DFT results

We ran ωB97M-V/SMD//B3LYP-D4 with no outer waters on [TiF3(H2O)3]+ in aqueous media (geometry: distorted octahedral, multiplicity: 1) and found that its orbital energy of the HOMO is -12.974 eV, its E_LUMO (possibly a diffuse state) is -0.813 eV, its solvation free energy (continuum model) is -384.4 kJ/mol and its electric dipole moment μ (centre-of-mass origin) is 14.84 D. When the aqueous species Ru(C4H13N3)(H2O)3³⁺ (octahedral, doublet, ligand bound by 3 amine N; ligand, in any protonation state: diethylenetriamine) is calculated with ωB97M-V/SMD//B3LYP-D4 with no outer waters, the orbital energy of the HOMO is -10.346 eV, the E_LUMO (possibly a diffuse state) is -1.490 eV, the solvation free energy (continuum model) is -1773.0 kJ/mol and the electric dipole moment μ (centre-of-mass origin) is 2.59 D. We ran ωB97M-V/SMD//B3LYP-D4 with no outer waters on the aqueous species In(CH4N2S)(H2O)5³⁺ (octahedral, singlet, ligand bound by 1 S; ligand, in any protonation state: thiourea) and found that its orbital energy of the HOMO is -10.138 eV, its E_LUMO (possibly a diffuse state) is -0.333 eV, its solvation free energy (continuum model) is -1808.6 kJ/mol and its electric dipole moment μ (centre-of-mass origin) is 11.71 D. When the neutral complex [CoF3(H2O)3] in water (octahedral structure, 2S + 1 = 1) is calculated with ωB97M-V/SMD//B3LYP-D4 with no outer waters, the orbital energy of the HOMO is -11.279 eV, the E_LUMO (possibly a diffuse state) is -0.170 eV, the solvation free energy (continuum model) is -152.5 kJ/mol and the dipole moment is 5.68 D. We ran ωB97M-V/SMD//B3LYP-D4 with no outer waters on aqueous-phase HI (singlet) and found that its orbital energy of the HOMO is -10.072 eV, its E_LUMO (possibly a diffuse state) is 0.874 eV, its solvation free energy (continuum model) is -3.3 kJ/mol and its dipole moment is 0.76 D. When the neutral complex [Ti(H2NSO3)(OH)3(H2O)2] in water (distorted octahedral, singlet, ligand bound by 1 amide N; ligand, in any protonation state: sulfamate) is calculated with ωB97M-V/SMD//B3LYP-D4 with no outer waters, the orbital energy of the HOMO is -10.546 eV, the E_LUMO (possibly a diffuse state) is 0.367 eV, the solvation free energy (continuum model) is -203.7 kJ/mol and the dipole moment is 18.12 D. When [SnCl3(H2O)3]+ in aqueous media (geometry: distorted octahedral, multiplicity: 1) is calculated with ωB97M-V/SMD//B3LYP-D4 with no outer waters, the orbital energy of the HOMO is -11.252 eV, the E_LUMO (possibly a diffuse state) is -0.974 eV, the solvation free energy (continuum model) is -370.1 kJ/mol and the electric dipole moment μ (centre-of-mass origin) is 15.48 D. When the aqueous species Ga(CH5N)(H2O)5³⁺ (octahedral, singlet, ligand bound by 1 amine N; ligand, in any protonation state: methylamine) is calculated with ωB97M-V/SMD//B3LYP-D4 with no outer waters, the orbital energy of the HOMO is -12.185 eV, the E_LUMO (possibly a diffuse state) is 0.106 eV, the solvation free energy (continuum model) is -1935.0 kJ/mol and the electric dipole moment μ (centre-of-mass origin) is 7.49 D. We ran ωB97M-V/SMD//B3LYP-D4 with no outer waters on the neutral complex [Zn(C2H3O2)(OH)(H2O)3] in water (trigonal bipyramidal, singlet, ligand bound by 1 carboxyl O; ligand, in any protonation state: acetate) and found that its orbital energy of the HOMO is -10.162 eV, its E_LUMO (possibly a diffuse state) is 0.540 eV, its solvation free energy (continuum model) is -144.6 kJ/mol and its dipole moment is 2.78 D. When [Zn(C3H3NS)(H2O)5]²⁺(aq) (octahedral, singlet, ligand bound by 1 ring N; ligand, in any protonation state: thiazole) is calculated with ωB97M-V/SMD//B3LYP-D4 with no outer waters, the orbital energy of the HOMO is -9.870 eV, the E_LUMO (possibly a diffuse state) is 0.329 eV, the solvation free energy (continuum model) is -835.2 kJ/mol and the electric dipole moment μ (centre-of-mass origin) is 12.66 D. When [TiF5(H2O)]²⁻ in aqueous solution (octahedral structure, 2S + 1 = 2) is calculated with ωB97M-V/SMD//B3LYP-D4 with no outer waters, the orbital energy of the HOMO is -6.617 eV, the E_LUMO (possibly a diffuse state) is 0.879 eV, the solvation free energy (continuum model) is -946.9 kJ/mol and the electric dipole moment μ (centre-of-mass origin) is 9.33 D. We ran ωB97M-V/SMD//B3LYP-D4 with no outer waters on the neutral complex [Hf(C3H2O4)2(H2O)3] in water (distorted pentagonal bipyramidal, singlet, ligand bound by 4 carboxyl O; ligand, in any protonation state: malonate) and found that its orbital energy of the HOMO is -10.176 eV, its E_LUMO (possibly a diffuse state) is 0.532 eV, its solvation free energy (continuum model) is -346.8 kJ/mol and its dipole moment is 23.87 D. We ran ωB97M-V/SMD//B3LYP-D4 with no outer waters on [MnF2(H2O)4]+ in aqueous media (octahedral coordination, spin multiplicity 5) and found that its orbital energy of the HOMO is -11.036 eV, its E_LUMO (possibly a diffuse state) is -1.265 eV, its solvation free energy (continuum model) is -327.1 kJ/mol and its electric dipole moment μ (centre-of-mass origin) is 4.85 D. We ran ωB97M-V/SMD//B3LYP-D4 with no outer waters on [Zn(C2H5O7P2)(H2O)4]⁻ in aqueous solution (octahedral, singlet, ligand bound by 2 phosphoryl O, protonated at alcohol O and phosphoryl O; ligand, in any protonation state: 1-hydroxyethane-1,1-diphosphonate) and found that its orbital energy of the HOMO is -9.288 eV, its E_LUMO (possibly a diffuse state) is 0.521 eV, its solvation free energy (continuum model) is -440.5 kJ/mol and its electric dipole moment μ (centre-of-mass origin) is 19.95 D. We ran ωB97M-V/SMD//B3LYP-D4 with no outer waters on [Mo(OH)5(H2O)]⁻ in aqueous solution (distorted octahedral, triplet) and found that its orbital energy of the HOMO is -7.545 eV, its E_LUMO (possibly a diffuse state) is 0.744 eV, its solvation free energy (continuum model) is -351.6 kJ/mol and its electric dipole moment μ (centre-of-mass origin) is 8.46 D. We ran ωB97M-V/SMD//B3LYP-D4 with no outer waters on the neutral complex [TeCl3(OH)(H2O)] in water (distorted square pyramid, spin multiplicity 1) and found that its orbital energy of the HOMO is -9.968 eV, its E_LUMO (possibly a diffuse state) is -0.342 eV, its solvation free energy (continuum model) is -94.1 kJ/mol and its dipole moment is 8.05 D. When [Fe(NO3)(H2O)5]²⁺(aq) (pentagonal bipyramidal, sextet, ligand bound by 2 O; ligand, in any protonation state: nitrate) is calculated with ωB97M-V/SMD//B3LYP-D4 with no outer waters, the orbital energy of the HOMO is -11.530 eV, the E_LUMO (possibly a diffuse state) is -2.338 eV, the solvation free energy (continuum model) is -987.9 kJ/mol and the electric dipole moment μ (centre-of-mass origin) is 19.76 D. We ran ωB97M-V/SMD//B3LYP-D4 with no outer waters on the complex ion [Ru(NH3)(H2O)5]⁴⁺ dissolved in water (spin-1 octahedral complex) and found that its orbital energy of the HOMO is -13.105 eV, its E_LUMO (possibly a diffuse state) is -3.949 eV, its solvation free energy (continuum model) is -3456.6 kJ/mol and its electric dipole moment μ (centre-of-mass origin) is 1.40 D. We ran ωB97M-V/SMD//B3LYP-D4 with no outer waters on the aqueous species Sc(NH2OH)(H2O)6³⁺ (capped octahedral, singlet, ligand bound by 1 O on N, protonated at amine N; ligand, in any protonation state: hydroxylamine) and found that its orbital energy of the HOMO is -11.370 eV, its E_LUMO (possibly a diffuse state) is 0.266 eV, its solvation free energy (continuum model) is -1812.6 kJ/mol and its electric dipole moment μ (centre-of-mass origin) is 4.96 D. We ran ωB97M-V/SMD//B3LYP-D4 with no outer waters on the neutral complex [SeO2(OH)2] in water (singlet tetrahedral complex) and found that its orbital energy of the HOMO is -11.801 eV, its E_LUMO (possibly a diffuse state) is 0.148 eV, its solvation free energy (continuum model) is -98.6 kJ/mol and its dipole moment is 6.84 D. When [WO2(C3H2O4)(OH)2]²⁻ in aqueous solution (distorted octahedral, singlet, ligand bound by 2 carboxyl O; ligand, in any protonation state: malonate) is calculated with ωB97M-V/SMD//B3LYP-D4 with no outer waters, the orbital energy of the HOMO is -9.780 eV, the E_LUMO (possibly a diffuse state) is 0.896 eV, the solvation free energy (continuum model) is -790.0 kJ/mol and the electric dipole moment μ (centre-of-mass origin) is 3.25 D. We ran ωB97M-V/SMD//B3LYP-D4 with no outer waters on [SbF2(OH)3]²⁻ in aqueous solution (roughly square pyramidal, singlet) and found that its orbital energy of the HOMO is -8.397 eV, its E_LUMO (possibly a diffuse state) is 1.184 eV, its solvation free energy (continuum model) is -876.3 kJ/mol and its electric dipole moment μ (centre-of-mass origin) is 4.24 D. We ran ωB97M-V/SMD//B3LYP-D4 with no outer waters on aqueous [Ni(C3H3NS)(H2O)5]²⁺ (octahedral, triplet, ligand bound by 1 ring N; ligand, in any protonation state: thiazole) and found that its orbital energy of the HOMO is -9.854 eV, its E_LUMO (possibly a diffuse state) is 0.407 eV, its solvation free energy (continuum model) is -834.8 kJ/mol and its electric dipole moment μ (centre-of-mass origin) is 9.97 D. When [SeO3(OH)]⁻ in aqueous solution (singlet tetrahedral complex) is calculated with ωB97M-V/SMD//B3LYP-D4 with no outer waters, the orbital energy of the HOMO is -10.586 eV, the E_LUMO (possibly a diffuse state) is 0.644 eV, the solvation free energy (continuum model) is -289.8 kJ/mol and the electric dipole moment μ (centre-of-mass origin) is 4.32 D.